DFT results

| Crystal | Space group | Functional | Result |
|---|---|---|---|
| TeGeO4 | Cmmm, No. 65 | SevenNet-0 (machine-learned potential) | Voigt–Reuss–Hill shear modulus 62.93 GPa; Hill-averaged Young's modulus 168.0 GPa |
| Cd2AsCl | P3m1, No. 156 | PBE+D3(BJ) | Voigt–Reuss–Hill shear modulus 6.44 GPa; Hill-averaged Young's modulus 18.05 GPa; stiffness matrix element C11 56.70 GPa; stiffness matrix element C12 46.27 GPa; stiffness matrix element C13 18.14 GPa; stiffness matrix element C33 30.52 GPa |